Simulation summary

| Compound | Symmetry | Case | Method | Remark | Result |
|---|---|---|---|---|---|
| NbNi9Si2 | P4/mmm | Sb substituting for Si, 1 in 8 | r2SCAN meta-GGA | - | density of states within about 0.4 eV of the Fermi level 0.534 states/eV per atom |
| Ta2CrFeRu2 | C2/m, #12 | - | DFT (PBEsol) | - | density of states within about 0.4 eV of the Fermi level 1.081 states/eV per atom; spin polarisation near the Fermi level -7.22 %; largest spin moment on one atom 1.292 μB |
| ordered Zr0.5Ti0.5Te2 | P2/m, #10 | Ru on the Ti site, 1/4 substitution | rev-vdW-DF2 | - | density of states within about 0.4 eV of the Fermi level 0.425 states/eV per atom |
| Mg2LaPt2 | P4/mmm, #123 | neutral Pt-on-La antisite, 30-site supercell | r2SCAN+D3(BJ)-ATM | - | density of states within about 0.4 eV of the Fermi level 0.433 states/eV per atom |
| CaPd2Ga3 | P6/mmm | Zn substituting for Ga, 1 in 18 | r2SCAN meta-GGA | - | density of states within about 0.4 eV of the Fermi level 0.409 states/eV per atom |
| Hf2Ge | I4/mcm, #140 | In on the Hf site, 1/16 substitution | HSEsol | - | density of states within about 0.4 eV of the Fermi level 0.352 states/eV per atom |
| In4N2PAs | P3m1, #156 | Ge on the P site, 1/4 substitution | HISS | - | density of states within about 0.4 eV of the Fermi level 0.103 states/eV per atom |
| Sc4CSb2 | I4/mmm | - | BEEF-vdW | - | density of states within about 0.4 eV of the Fermi level 0.767 states/eV per atom |
| HfSnS2Te2 | Cm | neutral Sn vacancy (next to 4 S and 2 Te), 36-atom cell | HSE06 hybrid DFT | doubtful: the average over energy may be far from the value at the Fermi level itself, and can even change the other way | density of states within about 0.4 eV of the Fermi level 0.063 states/eV per atom |
| NiAl3 | Pnma, #62 | Si on the Ni site, 1/8 substitution | r2SCAN meta-GGA | - | density of states within about 0.4 eV of the Fermi level 0.251 states/eV per atom |
| TaMo3S6Se2 | P-6m2, #187 | Cl on the Se site, 1/8 substitution | HSE06+D3(BJ) | - | density of states within about 0.4 eV of the Fermi level 0.110 states/eV per atom |
| MnAu5Zn2 | Pbam, #55 | - | DFT-LDA | - | density of states within about 0.4 eV of the Fermi level 0.422 states/eV per atom; spin polarisation near the Fermi level -25.24 %; largest spin moment on one atom 3.853 μB |
| NiAu4Ag | P4/mmm, #123 | neutral Au vacancy (next to 4 Ag and 8 Au), 24-site supercell | WC | - | density of states within about 0.4 eV of the Fermi level 0.800 states/eV per atom |
| fluorite-type PuH2 | - | W on the Pu site, 1/8 substitution | DFT (PBEsol) | not the ground state | density of states within about 0.4 eV of the Fermi level 1.546 states/eV per atom; spin polarisation near the Fermi level 85.63 %; net spin moment of the cell 39.78 μB; largest spin moment on one atom 4.304 μB |
| SnGe8Si | R3m | - | DFT-LDA | - | density of states within about 0.4 eV of the Fermi level 0.058 states/eV per atom |
| Mg6Bi2N | Fm-3m, #225 | - | r2SCAN meta-GGA | - | density of states within about 0.4 eV of the Fermi level 0.348 states/eV per atom |
| Ga6N5Sb | Pm, #6 | - | DFT (PBEsol) | - | density of states within about 0.4 eV of the Fermi level 0.125 states/eV per atom |
| La2Ga2Sn | P4/mbm, #127 | - | HSE03 | - | density of states within about 0.4 eV of the Fermi level 0.464 states/eV per atom |
| Sc9In3O2 | P-3m1, #164 | Br on the O site, 1/4 substitution | SG4 | - | density of states within about 0.4 eV of the Fermi level 0.920 states/eV per atom |
| TiTaIr2 | P4/mmm, #123 | - | HSE06 hybrid DFT | - | density of states within about 0.4 eV of the Fermi level 0.317 states/eV per atom |
| Ta3Ti2V2C7 | R-3m, #166 | F on the C site (next to 6 Ta), dopant: F, 14.3% | DFT (PBEsol) | - | density of states within about 0.4 eV of the Fermi level 0.423 states/eV per atom |
| Sc6S5 | C2/m, #12 | - | HSE06 hybrid DFT | - | density of states within about 0.4 eV of the Fermi level 0.410 states/eV per atom |
| Ti4CuGaN2 | P-6m2, #187 | Au on the Cu site, 1/4 substitution | HSE06 hybrid DFT | - | density of states within about 0.4 eV of the Fermi level 0.347 states/eV per atom |
| SrCa2Au | P4mm, #99 | neutral Sr-on-Ca antisite (next to 4 Au, 8 Ca and 1 Sr), 32-site supercell | DFT-LDA | - | density of states within about 0.4 eV of the Fermi level 0.835 states/eV per atom |